Computed values

In2GeSTe2 [No. 156] / SOGGA11 (remark: doubtful: it relaxed to a cell whose proportions differ from the given one's by over 8%) / V/N 25.1 Å³/atom
Cu2ZnGeS2Te2 [Fmm2], at 4 GPa / DFT-PBEsol / lowest zone-center optical phonon frequency (negative if imaginary) 42.63 1/cm
B2 CoFe [Pm-3m], +1.2% biaxial strain in the (110) plane / HISS / net magnetization 2.50 Bohr magnetons per atom [experimental value: unstrained CoFe (Pm-3m): saturation moment per atom 2.4 μB (nearly complete atomic order)]
Ti2RhPtIn2 [No. 187] / DFT-PBEsol (remark: without LO-TO splitting) / ω_max(Γ) 254 1/cm
CaF2-type PtAl2 / SevenNet-l3i5 (machine-learned potential) (remark: without LO-TO splitting) / ω_max(Γ) 237 1/cm
TaPd6Sb [No. 123] / DFT-r2SCAN / N(E) within ~0.2 eV of E_F 0.438 states/eV per atom
Ta3Nb2Au [P4/mmm] / DFT-HSE06 / N(E) within ~0.2 eV of E_F 0.724 states/eV per atom
KCaScF6 [No. 174] / DFT (LDA) / ε_∞ (isotropic average) 2.622 / orientationally averaged refractive index in the long-wavelength limit 1.619 / birefringence (n_e − n_o) 0.039 / lowest zone-center optical phonon frequency (negative if imaginary) 91.88 1/cm
Zr2PdAl3 [No. 166] / GAM / enthalpy of formation -0.68 eV/atom
AgMgBi [No. 216], under 3 GPa pressure / DFT-r2SCAN (remark: without LO-TO splitting) / ω_max(Γ) 172 1/cm
LaZrNi4Ga2 [No. 187] / DFT-r2SCAN / a 4.123 Å / cell parameter along the c axis 8.777 Å / ρ 7.766 g/cm^3 / average nearest-neighbor distance 2.534 Å
RbKSc2S4 [P-6m2] / DFT-PBEsol / static dielectric constant ε_0 14.2